{"formula": "SrRhGa", "sg": "P4/nmm", "case": "(100) surface, 8.7 Å film", "xc": "optB88-vdW", "remark": "doubtful: it includes the strain energy of another functional's geometry", "surface formation energy [J/m2]": 1.06}
{"formula": "Y5ZrSb6", "sg": "C2/m, no. 12", "case": "(010) facet, 19.3 Å film", "xc": "PET-MAD-S 1.6 (machine-learned potential)", "surface formation energy [J/m2]": 1.07}
{"formula": "Na2IrO4", "sg": "C2/m", "case": "(001) surface, 5.2 Å film", "xc": "MACE-MPA-0 (machine-learned potential)", "surface formation energy [J/m2]": 0.44}
{"formula": "V2Pd3", "sg": "Cmcm, no. 63", "case": "(001) facet, 4.3 Å film", "xc": "MEAM (force field)", "surface formation energy [J/m2]": 1.89}
{"formula": "Ru4NiSi5", "sg": "C2/m, no. 12", "case": "(100) facet, 5.9 Å film", "xc": "DFT-r2SCAN", "surface formation energy [J/m2]": 1.66}
{"formula": "K2CdGeSe4", "sg": "I-42m, no. 121", "case": "(001) facet, 6.8 Å film", "xc": "DFT-HSE06", "surface formation energy [J/m2]": 0.61}
{"formula": "WNi8", "sg": "I4/mmm, no. 139", "case": "(001) facet, 5.3 Å film", "xc": "WC", "remark": "doubtful: it includes the strain energy of another functional's geometry", "surface formation energy [J/m2]": 3.27}
{"formula": "KCdAs", "sg": "P4/nmm", "case": "(100) surface, 11.3 Å film", "xc": "DFT (LDA)", "remark": "doubtful: it includes the strain energy of another functional's geometry", "surface formation energy [J/m2]": 0.53}
{"formula": "ordered CdSe0.6Te0.4", "sg": "I-4m2, no. 119", "case": "(100) facet, 8.8 Å film", "xc": "PET-OMat-S (machine-learned potential)", "surface formation energy [J/m2]": 0.21}
{"formula": "LiTlHgTe2", "sg": "C2/m, no. 12", "case": "(001) facet, 9.1 Å film", "xc": "PET-OMAD-S (machine-learned potential)", "surface formation energy [J/m2]": 0.15}
{"formula": "AgCu4", "sg": "I4/mmm, no. 139", "case": "(110) facet, 5.6 Å film", "xc": "PET-OMAD-S (machine-learned potential)", "surface formation energy [J/m2]": 1.60}
{"formula": "Fe2Ir", "sg": "Cmcm", "case": "(001) surface, 10.1 Å film", "xc": "DFT-r2SCAN", "remark": "not the ground state; doubtful: it includes the strain energy of another functional's geometry", "surface formation energy [J/m2]": 1.30}
{"formula": "VW2Si6", "sg": "Immm, no. 71", "case": "(010) facet, 15.6 Å film", "xc": "r2SCAN+rVV10", "remark": "doubtful: it includes the strain energy of another functional's geometry", "surface formation energy [J/m2]": 2.85}
{"formula": "Sc4WRu5", "sg": "P4/mmm, no. 123", "case": "(101) facet, 12.3 Å film", "xc": "SevenNet-l3i5 (machine-learned potential)", "surface formation energy [J/m2]": 2.02}
{"formula": "Na2CrF4", "sg": "P21/c", "case": "(010) surface, 4.7 Å film", "xc": "vdW-DF-C09", "remark": "doubtful: it includes the strain energy of another functional's geometry", "surface formation energy [J/m2]": 0.46}
{"formula": "BaPbCl4", "sg": "P4/mmm, no. 123", "case": "(101) facet, 4.1 Å film", "xc": "DFT-r2SCAN", "surface formation energy [J/m2]": 0.22}
{"formula": "TaNi3", "sg": "R-3m, no. 166", "case": "(0001) facet, 19.2 Å film", "xc": "EAM (force field)", "surface formation energy [J/m2]": 2.07}
{"formula": "BaAg2", "sg": "P6/mmm, no. 191", "case": "(11-20) facet, 12.0 Å film", "xc": "DFT-HSE06", "remark": "doubtful: it includes the strain energy of another functional's geometry", "surface formation energy [J/m2]": 0.57}
{"formula": "KAcSeTe", "sg": "R3m, no. 160", "case": "(11-20) facet, 9.3 Å film", "xc": "DFT-r2SCAN", "surface formation energy [J/m2]": 0.57}
{"formula": "YRhAl4Ge2", "sg": "R-3m", "case": "(11-20) surface, 8.2 Å film", "xc": "PET-OMAD-S (machine-learned potential)", "surface formation energy [J/m2]": 1.33}
{"formula": "La3Pt2NiSn3", "sg": "P-62m, no. 189", "case": "(10-10) facet, 13.1 Å film", "xc": "r2SCAN+rVV10", "surface formation energy [J/m2]": 1.34}
{"formula": "LaNiGe", "sg": "P4/nmm, no. 129", "case": "(100) facet, 4.2 Å film", "xc": "MACE-MPA-0 (machine-learned potential)", "surface formation energy [J/m2]": 0.87}
{"formula": "In2AlN2As", "sg": "Imm2", "case": "(100) surface, 9.2 Å film", "xc": "rev-vdW-DF2", "remark": "doubtful: it includes the strain energy of another functional's geometry", "surface formation energy [J/m2]": 1.05}
{"formula": "W5Mo", "sg": "C2/m, no. 12", "case": "(110) facet, 6.0 Å film", "xc": "EAM (force field)", "surface formation energy [J/m2]": 2.97}